DFT results

Compound  Space group  Theory  Remark  Enthalpy of formation [eV per atom]
tetragonal IrRh₃  I4/mmm  optB88-vdW  -  -0.02
Ba6ZrSe8  Fm-3m  vdW-DF3-opt1  -  -1.95
cubic Zn₂P  Fm3̄m  HSE06  -  0.08
tetragonal Ca₄La₄IrRu  I4/mmm  r2SCAN+SOC  -  -0.25
monoclinic Co₄CdInGe₄  C2/m  PET-OMat-S (machine-learned potential)  -  -0.02
tetragonal Si₅C₃  I4̄2m  rSCAN  doubtful: it includes the strain energy of another functional's geometry  0.07
hexagonal SrCuGe  P6₃/mmc  r²SCAN  -  -0.47
orthorhombic Ag₂B  Pnnm  PET-OMat-S (machine-learned potential)  -  0.76
cubic Mo₃Cr  Pm3̄n  HSE06  doubtful: it includes the strain energy of another functional's geometry  0.42
trigonal ordered InP₀.₅As₀.₅  P3m1  r2SCAN+D4  doubtful: it includes the strain energy of another functional's geometry  -0.36
monoclinic Cu₄SnSiS₆  Cm  PBEsol  -  -0.42
orthorhombic ZrMoN₂  Amm2  r2SCAN+D3(BJ)+SOC  -  -1.16